Computed values

α-Ga2O3 (R-3c) with Al on 3.12% of the Ga sites (1.3×10²¹ cm⁻³), periodic array of neutral dopants, at the undoped r2SCAN lattice, site symmetry 3; DFT (r2SCAN) (remark: not checked against measurements); mean radius R1 of the first coordination shell of Al: 1.935 Å; d_min(Al–NN): 1.882 Å; longest Al nearest-neighbor bond length: 1.988 Å; shift of Al away from its nominal lattice site: 0.06 Å; average bond length of the replaced host atom before doping: 1.999 Å